DFT results

* HgZn13Ga2Al2S16Cl8 [P-4]: r²SCAN+rVV10 D_calc 3.75 g cm⁻³, energy relative to the most stable decomposition products 31 meV atom⁻¹, energy of cohesion 3.38 eV atom⁻¹
* magnesium molybdate [P-1]: r²SCAN+rVV10 D_calc 3.60 g cm⁻³, energy relative to the most stable decomposition products 20 meV atom⁻¹, energy of cohesion 5.71 eV atom⁻¹
* PaHfC2 [R-3m]: r2SCAN D_calc 12.41 g cm⁻³, energy relative to the most stable decomposition products 47 meV atom⁻¹, energy of cohesion 7.78 eV atom⁻¹, N(E_F) 0.43 per eV per atom
* NiAs-type PtSb: r²SCAN-L D_calc 12.28 g cm⁻³, N(E_F) 0.49 per eV per atom
* Na8OS3 [I4/mmm]: SCAN D_calc 2.03 g cm⁻³
* Nd4B4C4TeSe2 [Cmce]: r²SCAN+rVV10 D_calc 6.65 g cm⁻³, energy relative to the most stable decomposition products 50 meV atom⁻¹, N(E_F) 0.26 per eV per atom
* rock-salt ThGe: r2SCAN D_calc 8.95 g cm⁻³, energy relative to the most stable decomposition products -157 meV atom⁻¹, energy of cohesion 5.81 eV atom⁻¹, N(E_F) 0.23 per eV per atom [measured: density 9.17 g/cm³ (theoretical)]
* TmIr4B4 [P42/n]: r2SCAN D_calc 14.35 g cm⁻³, energy relative to the most stable decomposition products -7 meV atom⁻¹, N(E_F) 0.23 per eV per atom
* ReIr3 [P63/mmc]: r2SCAN D_calc 22.22 g cm⁻³, energy relative to the most stable decomposition products 53 meV atom⁻¹, energy of cohesion 7.37 eV atom⁻¹, N(E_F) 0.85 per eV per atom
* PtRhSe2ICl [P-1]: rev-vdW-DF2 D_calc 6.92 g cm⁻³, energy relative to the most stable decomposition products 43 meV atom⁻¹, N(E_F) 0.21 per eV per atom
* Cu2InGaS4 [I-4]: r²SCAN+rVV10 D_calc 4.65 g cm⁻³, energy relative to the most stable decomposition products 4 meV atom⁻¹, energy of cohesion 3.95 eV atom⁻¹
* Hf6Rh7As3Te4 [R3]: r2SCAN D_calc 10.24 g cm⁻³, energy relative to the most stable decomposition products 67 meV atom⁻¹, energy of cohesion 5.64 eV atom⁻¹